Calculated properties

compound & symmetry & functional & result \\
\hline
MnNiSeS$_3$ & Cm & GAM & DOS near E$_F$ (about ±0.4 eV) 0.465 states/eV per atom; spin polarization P close to the Fermi level -6.31 %; largest local magnetic moment (spin contribution) 3.151 μ_B \\
Mo3VS6Se2 & P-6m2 & PBEsol+DMFT & long-time d-shell moment in the paramagnet (maximum over sites) 0.516 μ_B; maximum instantaneous local moment of a d shell 1.847 μ_B \\